Simulation summary

r²SCAN+rVV10 gives the removal of one surface atom as GeH2(g) on Si₀.₅Ge₀.₅(100)-(2×1) with one H per dimer atom, after adsorption of 2.4 HCl per nm² (1.23 nm² cell) (remark: not checked against measurements; a rebuilt layer, which a real surface needn't reach; an upper bound; one random arrangement of the alloy) a minimum removal energy over the sites sampled, any ligands coming from the surface of 3.22 eV. r²SCAN+rVV10 predicts that the removal of one surface atom as SiF(g) on initially unpassivated 4H-SiC(112̄0) with 1.9 nm⁻² adsorbed F (1.07 nm² cell) (remark: not checked against measurements; an upper bound) has a minimum removal energy over the sites sampled, any ligands coming from the surface of 6.27 eV. rev-vdW-DF2//r²SCAN+rVV10 predicts that the removal of one surface atom as CoCl3(g) on clean Co(0001) surface after uptake of 6.3 Cl atoms/nm² (0.63 nm² cell) (remark: not checked against measurements; an upper bound; its electronic state is in doubt) has a minimum removal energy over the sites sampled, any ligands coming from the surface of 6.81 eV. RPBE//r²SCAN+rVV10 predicts that the removal of one surface atom as ZrF(g) on initially bare ZrN(100), after replacing 2.4 N per nm² by 3 F each (0.84 nm² cell) (remark: not checked against measurements; an upper bound) has a minimum removal energy over the sites sampled, any ligands coming from the surface of 6.90 eV. RPBE//r²SCAN+rVV10 predicts that the removal of one surface atom as GeF2(g) on Ge(100)-(2×1), with one Cl on each dimer atom, after replacing 3.1 Cl per nm² by F (1.28 nm² cell) (remark: not checked against measurements; an upper bound) has a minimum removal energy over the sites sampled, any ligands coming from the surface of 1.80 eV. RPBE//r²SCAN+rVV10 predicts that the removal of one surface atom as Si(g) on Si(100)-p(2×2) + 0.8 S/nm², adsorbed on the bare buckled-dimer surface (1.18 nm² cell) (remark: not checked against measurements; an upper bound) has a minimum removal energy over the sites sampled, any ligands coming from the surface of 4.27 eV. rev-vdW-DF2//r²SCAN+rVV10 gives the removal of one surface atom as Ru(g) on clean Ru(101̄0) surface after uptake of 1.1 Cl atoms/nm² (0.92 nm² cell) (remark: not checked against measurements; an upper bound; its electronic state is in doubt; r2SCAN+rVV10's magnetism here may be an artefact) a minimum removal energy over the sites sampled, any ligands coming from the surface of 8.33 eV. r²SCAN+rVV10 predicts that the removal of one surface atom as LaBr3(g) on hexagonal La₂O₃(0001) surface, bare to begin with, after 1.7 O per nm² were each replaced by 2 Br (1.20 nm² cell) (remark: not checked against measurements; an upper bound) has a minimum removal energy over the sites sampled, any ligands coming from the surface of 6.76 eV. HSE06//r²SCAN+rVV10 predicts that the removal of one surface atom as InBr3(g) on Br/InP(110) with 4.1 Br atoms nm⁻² adsorbed on the originally clean surface (1.47 nm² cell) (remark: not checked against measurements; a rebuilt layer, which a real surface needn't reach; an upper bound) has a minimum removal energy over the sites sampled, any ligands coming from the surface of 3.01 eV. HSE06//r²SCAN+rVV10 predicts that the removal of one surface atom as SrF2(g) on initially bare tetragonal SrTiO3(001), SrO-ended, after replacing 9.9 O per nm² by 2 F each (1.21 nm² cell) (remark: not checked against measurements; a rebuilt layer, which a real surface needn't reach; an upper bound) has a minimum removal energy over the sites sampled, any ligands coming from the surface of 5.02 eV. rev-vdW-DF2//r²SCAN+rVV10 gives the removal of one surface atom as AlF3(g) on α-Al₂O₃(11̄02) following HF adsorption on the bare surface to θ = 12.3 nm⁻² (1.22 nm² cell) (remark: not checked against measurements; a rebuilt layer, which a real surface needn't reach; an upper bound) a minimum removal energy over the sites sampled, any ligands coming from the surface of 2.35 eV. RPBE//r²SCAN+rVV10 gives the removal of one surface atom as TiBr4(g) on HBr/TiO₂(110) (rutile, 5.2 molecules nm⁻² adsorbed on the clean surface) (1.15 nm² cell) (remark: not checked against measurements; a rebuilt layer, which a real surface needn't reach; an upper bound; sensitive to the slab's thickness) a minimum removal energy over the sites sampled, any ligands coming from the surface of -0.82 eV.